DFT results

Task: estimate the harmonic transition-state theory on r2SCAN+rVV10//rev-vdW-DF2 result for the reaction RhCp(CO)2* + O* → RhCp(CO)* + CO2* on Rh(100) (remark: the same calculation in rev-vdW-DF2 missed its lab check on barriers; an adsorbate's ring lies on the surface, and has nearly left its metal; only an estimate, as no saddle converged).
Answer: log10 of the forward rate constant in s⁻¹ (200 °C, per site at unit coverages) -1.5, log10 of the forward rate constant in s⁻¹ (300 °C, per site at unit coverages) 0.9 and log10 of the forward rate constant in s⁻¹ (400 °C, per site at unit coverages) 2.6

Q: What does harmonic transition-state theory on r2SCAN+rVV10//rev-vdW-DF2 give for the reaction CH3OH* → CH3O* + H* on Ru(10-15) precovered with 1.2 dmpd per nm² (1.69 nm² cell, dmpd: 2,4-dimethylpentadienyl) (remark: the same calculation in rev-vdW-DF2 missed its lab check on clean surfaces' barriers)?
A: The log10 of the forward rate constant in s⁻¹ (200 °C) is 9.9, the log10 of the forward rate constant in s⁻¹ (300 °C) is 10.4, the log10 of the forward rate constant in s⁻¹ (400 °C) is 10.8 and the log10 of the backward rate constant in s⁻¹ (300 °C, per site at unit coverages) is 2.4.